DFT results

dinickel phosphide (space group Pnma) was studied in DFT-r2SCAN, where its mean atoms-in-molecules (AIM) charge on Ni equals 0.22 e and its mean atoms-in-molecules (AIM) charge on P equals -0.44 e.
Within DFT-r2SCAN, Fe6 Ir1 Ni1 (space group P4/mmm) is found to have a magnetic moment of 2.34 μB per atom.
Ga4 La2 Pt3 Sc1 (space group P$\bar{4}$m2) was studied in DFT-r2SCAN, where its Fermi-level DOS including spin-orbit effects equals 0.61 per eV per atom.
Fe5 Pt1 Rh4 (space group P4/mmm) was studied in DFT-r2SCAN, where its shear modulus G equals 57.2 GPa, its E-modulus equals 157 GPa, its Poisson's ratio ν equals 0.38, its ρ$_{calc}$ equals 10.9 g/cc, its K equals 211 GPa and its universal elastic anisotropy index equals 4.5.
Within DFT-r2SCAN, C2 Sc9 Sn3 (space group P$\bar{3}$m1) is found to have a saturation magnetization of 0.14 T and a P(E$_{F}$) of 36 %.
Within DFT-r2SCAN, Am1 Ba2 Np1 O6 (space group Fm$\bar{3}$m) is found to have a magnetic moment of 0.00 μB per atom.
Within DFT-HSE06, Ba1 O3 Sn2 (space group C2/m) is found to have a computed minimum vertical gap between the valence and conduction bands of 0.69 eV, a computed E$_{g}$ (with SOC) of 0.67 eV and a computed min. direct gap (incl. SOC) of 0.69 eV.
Al3 Zn1 Zr2 (space group R$\bar{3}$m) was studied in DFT-r2SCAN (remark: metallic, and in good metals electrons carry most of the heat), where its electronic part of the thermal conductivity at 300 K derived from the electrical resistivity via the W–F law equals 34 W/m-K, its B/G ratio equals 1.18, its v$_{l}$ equals 6.99 km/s, its shear wave velocity equals 4.40 km/s, its Debye-averaged speed of sound equals 4.85 km/s, its Θ$_{D}$ equals 558 K and its amorphous limit of the lattice thermal conductivity equals 1.3 W/m-K.
Ag1 Sr2 Zn1 (space group Fm$\bar{3}$m) was studied in DFT-r2SCAN, where its mean atoms-in-molecules (AIM) basin volume for Sr equals 21.8 Å^3, its mean atoms-in-molecules (AIM) basin volume for Ag equals 38.6 Å^3 and its mean atoms-in-molecules (AIM) basin volume for Zn equals 35.8 Å^3.
Within DFT-r2SCAN, Ba7Ru4O15Cl2 (space group R-3m) is found to have a spectral position of the reflectivity minimum of 690 nm and a reflectivity at the dip of 9 %.
Ge1 Hf1 Mo1 O6 (space group P4$_{2}$nm) was studied in r²SCAN+U shifted to the HSE06 gap, where its computed absorption onset energy minus bandgap equals 0.11 eV, its threshold energy for direct absorption of 10 per micrometer equals 3.73 eV, its direct absorption coefficient at 589 nm equals 1.6 per μm and its photovoltaic efficiency limit of a 0.5 μm film from direct optical transitions equals 12.2 %.
Within DFT-r2SCAN, Cd1 F8 Li2 Zr1 (space group I$\bar{4}$) is found to have a computed energy band gap of 6.69 eV.
Within DFT-r2SCAN, B12 H12 Sn1 (space group C2/c) is found to have a shortest B–H distance of 1.19 Å and a shortest Sn–H distance of 2.37 Å.
Ag1 Mg2 Nd1 (space group Fm$\bar{3}$m) was studied in DFT-r2SCAN, where its shear modulus G equals 20.4 GPa, its E-modulus equals 53.9 GPa, its Poisson's ratio ν equals 0.32, its ρ$_{calc}$ equals 5.50 g/cc, its K equals 49.6 GPa and its universal elastic anisotropy index equals 0.07.
C$_{17}$H$_{16}$Br$_{2}$N$_{2}$ (space group P2$_{1}$) was studied in r²SCAN+rVV10, where its electron density-of-states effective mass equals 2.8 m₀, its CB effective density of states at 300 K equals 1.2e+20 cm^-3, its energy difference between the first and second conduction bands equals 0.00 eV, its hole effective mass m$_{p}$* equals 9.4 m₀, its density of states effective mass of holes equals 8.4 m₀ and its N$_{v}$ at 300 K equals 6.1e+20 cm^-3.
Within r²SCAN+SOC, NH4In(HPO3)2 (space group P63mc) is found to have a spin splitting of the valence band of 0.00 meV and a conduction-electron spin splitting of 0.00 meV.
Within r²SCAN shifted to the HSE06 gap+SOC, Bi2 Ca2 Ra2 S1 (space group I4/mmm) is found to have a n$_{o}$(589 nm) of 3.66 and a RI at 589 nm (along c) of 4.19.
Within DFT-r2SCAN, Au1 Ga1 Np1 (space group P6$_{3}$/mmc) is found to have a mean atoms-in-molecules (AIM) basin volume for Np of 21.5 Å^3, a mean atoms-in-molecules (AIM) basin volume for Au of 25.8 Å^3 and a mean atoms-in-molecules (AIM) basin volume for Ga of 18.1 Å^3.
Ca1 Ga1 In1 Ir1 (space group C2/m) was studied in DFT-r2SCAN, where its free-carrier plasma frequency equals 4.37 eV, its RMS Fermi velocity equals 5.66 ×10⁵ m/s, its ρλ equals 15.4 ×10⁻¹⁶ Ω m², its lowest free-carrier plasma energy equals 2.80 eV, its largest principal plasma frequency equals 5.24 eV and its ρλ product along the best axis equals 10.8 ×10⁻¹⁶ Ω m².
Within r²SCAN+rVV10, Bi1 Cu1 Se3 Sr1 (space group P2$_{1}$/m) is found to have a shortest Cu–Se distance of 2.46 Å, a shortest Bi–Se distance of 2.89 Å and a shortest Sr–Se distance of 3.14 Å.
As2 Sc6 Sn1 Te3 (space group C2/m) was studied in DFT-r2SCAN, where its imaginary part of the interband dielectric function at 0.5 eV equals 13, its imaginary part of the interband dielectric function at 0.75 eV equals 6.9, its imaginary part of the interband dielectric function at 1 eV equals 9.6, its imaginary part of the interband dielectric function at 1.25 eV equals 12, its imaginary part of the interband dielectric function at 1.5 eV equals 12 and its imaginary part of the interband dielectric function at 2 eV equals 10.
Within DFT-r2SCAN, Ba2 S6 Ta1 Zr1 (space group P2$_{1}$/c) is found to have a mean atoms-in-molecules (AIM) charge on Ba of 1.54 e, a mean atoms-in-molecules (AIM) charge on Zr of 2.10 e, a mean atoms-in-molecules (AIM) charge on Ta of 2.13 e and a mean atoms-in-molecules (AIM) charge on S of -1.22 e.
Tl2SeBr6 (space group I4/m) was studied in r²SCAN+rVV10, where its B/G ratio equals 3.27, its v$_{l}$ equals 2.31 km/s, its shear wave velocity equals 1.08 km/s, its Debye-averaged speed of sound equals 1.21 km/s, its Θ$_{D}$ equals 116 K and its amorphous limit of the lattice thermal conductivity equals 0.26 W/m-K.
F3 Li1 Zn1 (space group R3c) was studied in DFT-r2SCAN, where its mean atoms-in-molecules (AIM) charge on Li equals 0.92 e, its mean atoms-in-molecules (AIM) charge on Zn equals 1.51 e and its mean atoms-in-molecules (AIM) charge on F equals -0.81 e.